Ag$_{2}$Cu$_{4}$AsPS$_{8}$ (Pm) by DFT-r2SCAN -> photon energy at which the absorption coefficient reaches 10 μm⁻¹ 2.113 eV, reflectivity at 589 nm 28.73 %, index of refraction n for 589 nm light 3.238, optical extinction coefficient at a wavelength of 589 nm 0.459, index of refraction n for 193 nm light 2.169, optical extinction coefficient at a wavelength of 193 nm 1.385